Calculated properties

Calculations on a Ga atom (bonded to 5 O; 3.98 Å from the defect) at interstitial H (charge +1; as a hydroxyl; nearest metals Zn at 2.5 Å, In at 2.6 Å, Zn at 2.6 Å, In at 2.8 Å and In at 3.0 Å) in amorphous InGaZnO4 of low density (4.75 g/cm³) with DFT (r2SCAN) (remark: such values missed their lab check; a learned potential made the glass) yield a quadrupole coupling C_Q of ⁷¹Ga of 9.7 MHz and a field-gradient asymmetry η of 0.72.